Task: estimate the DFT-PBEsol result for the (010) face of In3Rh2Ir (space group Cmmm, No. 65) (d_slab = 13.1 Å).
Answer: DOS within ~0.2 eV of EF 0.530 states/eV per atom

Task: estimate the WC result for the (110) face of PtIrSc2 (space group P4/mmm, No. 123) (d_slab = 4.5 Å) (remark: doubtful: it includes the strain energy of another functional's geometry).
Answer: surface formation energy 1.55 J m-2

Q: What does DFT-PBEsol give for the (11-20) face of PdCo4 (space group R-3m, No. 166) (d_slab = 5.1 Å) (remark: doubtful)?
A: The spin polarisation near the Fermi level is -72.43 %.

Task: estimate the DFT-r2SCAN result for the (010) face of MnBaF4 (space group Cmc21, No. 36) (d_slab = 22.6 Å) (remark: not the ground state).
Answer: CBM depth below vacuum 1.70 eV

Task: estimate the DFT-r2SCAN result for Se on the Te site (SeTe) (site 1 of 3) in Sc4STe5 (space group P-1, No. 2) (on 1 of 15 sublattice sites).
Answer: DOS within ~0.4 eV of EF 0.207 states/eV per atom

Q: What does DFT-PBEsol give for the (101) face of NbZrN (space group P4/nmm, No. 129) (d_slab = 9.1 Å)?
A: The DOS within ~0.2 eV of EF is 0.880 states/eV per atom.

Q: What does HISS give for the (10-11) face of In3Ti3Sc (space group P63/m, No. 176) (d_slab = 7.8 Å)?
A: The DOS within ~0.2 eV of EF is 0.617 states/eV per atom.

Q: What does DFT-PBEsol give for Al on the Mn site (AlMn) in HMnOCl (space group Cmc21, No. 36) (on 1 of 8 sublattice sites) (remark: doubtful: the moment doesn't fit the electron count, so bands are partly filled on this k-mesh)?
A: The total magnetization of the cell is 4.124 μ_B and the maximum local spin moment is 4.194 μ_B.